r²SCAN+rVV10 predicts that orthorhombic CdPrCsSe$_{3}$ (space group #63) has a NN Cd–Se separation of 2.61 Å, a NN Pr–Se separation of 3.00 Å and a NN Cs–Se separation of 3.60 Å.